DFT results

DFT (r2SCAN) run on Sn₆AgAu₂Pd₃ in C2/m, (100) facet, slab thickness = 19.8 Å finished: density of states within about 0.2 eV of the Fermi energy = 0.355 states/eV per atom
DFT (LDA) run on Nb₂Zr₂C₃ in R3̄m, (112̄0) facet, slab thickness = 6.4 Å finished: calculated bandgap energy = 0.00 eV
DFT-PBEsol run on Cs3Rb2AuBi2 in R-3m, (10-10) surface, 5.5 Å film finished: surface energy γ = 0.23 J/m²
TASK run on VH₄O₂Cl₂ in C2/m (remark: not the ground state) finished: maximum local spin moment = 2.773 μB